Compound, Symmetry, Case, Theory, Remark, Result
zinc-blende TiC, F-43m, "(110) surface, 8.3 Å film", DFT (PBEsol), -, mean distance to the closest neighbouring atom 1.982 angstrom; film thickness measured between the outermost atomic centers 6.511 angstrom; shortest interatomic distance d_min 1.963 angstrom
BiFeO3, R3c, "(11-20) surface, 5.5 Å film", DFT (PBEsol), not the ground state, mean distance to the closest neighbouring atom 1.927 angstrom; film thickness measured between the outermost atomic centers 4.423 angstrom; shortest interatomic distance d_min 1.771 angstrom
AgBaNiP2, "I-4m2, #119", "(100) face, 8.2 Å thick film", DFT (PBEsol), -, mean distance to the closest neighbouring atom 2.448 angstrom; film thickness measured between the outermost atomic centers 7.751 angstrom; shortest interatomic distance d_min 2.192 angstrom
Ag3In, -, "thin film exposing the (111) face, approx. thickness 10 Å, Bi instead of the outermost In", DFT (PBEsol), -, mean distance to the closest neighbouring atom 2.865 angstrom; z_max − z_min of the atomic positions 8.301 angstrom; substituent–host nearest-neighbor distance in the film 2.998 angstrom